First-principles data

Within DFT (PBEsol), a (010)-oriented surface of InAlTe3 (space group P21/c) (12.2 Å slab) is found to have an EA of 4.66 eV.
A (010)-oriented surface of InGa3PAs3 (space group P1) (6.0 Å slab) was studied in HSEsol, where its EA equals 4.63 eV.
A 2D sheet of ordered SnS1.5Te0.5 was studied in TM, where its EA equals 5.23 eV.
Within DFT (PBEsol), a 2D sheet of Pt3Se4Te2 (remark: doubtful) is found to have an EA of 3.97 eV.
Within DFT (PBEsol), a (100) film of ScTe4 (about 13 Å thick) is found to have an EA of 4.86 eV.
A (010)-oriented surface of Ga3Al2NP4 (space group Cm) (7.5 Å slab) was studied in DFT (PBEsol), where its EA equals 4.14 eV.
Within mBEEF, a 2D sheet of WMo2S6 (space group Cm) (2L) (remark: doubtful) is found to have an EA of 4.66 eV.
A (11-20)-oriented surface of LiBaP (space group P-6m2) (8.7 Å slab) was studied in DFT (PBEsol), where its EA equals 2.10 eV.
The (100) surface of PtGaS (space group P21) (11.0 Å film) was studied in r2SCAN meta-GGA, where its EA equals 5.01 eV.
Within r2SCAN meta-GGA, a (101)-oriented surface of iron thioindate (space group I-42m) (4.9 Å slab) is found to have an EA of 4.66 eV.
Within HSE03, a (010)-oriented surface of Cs2PdS2 (space group Cmc21) (12.5 Å slab) is found to have an EA of 1.68 eV.
Within r2SCAN meta-GGA, the (110) surface of KTaO3 (space group C2/c) (7.8 Å film) is found to have an EA of 1.53 eV.
An antimony atom occupying a platinum lattice site in a sheet of MnPt3O8 (1 of 9 replaced) was studied in r2SCAN meta-GGA, where its EA equals 6.09 eV.
Within HSE06 hybrid DFT, a (11-20)-oriented surface of KBaSb (space group P63/mmc) (8.9 Å slab) is found to have an EA of 2.39 eV.
Within HSE06 hybrid DFT, a (010)-oriented surface of SrW2O6 (space group C2/m) (4.4 Å slab) is found to have an EA of 3.34 eV.
A (010)-oriented surface of bismuth tantalate (space group Cm) (7.9 Å slab) was studied in HSE06 hybrid DFT, where its EA equals 2.95 eV.